With r2SCAN, we obtain for the BaP8 (101) surface (No. 2) a work function of 3.68 eV.

Calculations on the RbCu2S3 (310) surface (No. 12) with r2SCAN yield a work function of 4.12 eV.

With r2SCAN, we obtain for the Fe8Co2Ga (110) surface (No. 12) a work function of 3.84 eV.

Calculations on the (-113) surface of Fe2Co13 (P-1) with r2SCAN yield a work function of 5.05 eV.

With r2SCAN, we obtain for the ε-iron carbide (10-11) surface a work function of 3.92 eV.

With PBEsol, we obtain for the Ti4Cr2Ge5 (011) surface (No. 72) (no spin) a work function of 4.28 eV.

Calculations on the SrAg3Sb2 (01-12) surface (No. 164) with r2SCAN yield a work function of 4.60 eV.

Calculations on the (110) surface of Ni7Pd (Fm-3m) with r2SCAN yield a work function of 4.52 eV.

With r2SCAN, we obtain for the o-triiron boride (120) surface a work function of 4.14 eV.

Calculations on the Sr3Ni2H9 (112) surface (No. 139) with r2SCAN yield a work function of 2.69 eV.

Calculations on the TiCoPt (110) surface (No. 129) with r2SCAN yield a work function of 4.50 eV.

Calculations on the Mn3N (11-21) surface (No. 182) with r²SCAN+rVV10 yield a work function of 4.17 eV.